Simulation summary

Crystal & Case & Functional & Remark & ⁷¹Ga quadrupole coupling constant (C_Q) [MHz] \\
\hline
amorphous InGaZnO4 of low density (5.24 g/cm³) & Ga atom (bonded to 4 O at 1.82 to 1.86 Å), defect-free, quenched sample 2 & r2SCAN with semicore states & such values missed their lab check; a learned potential made the glass & 10.0 \\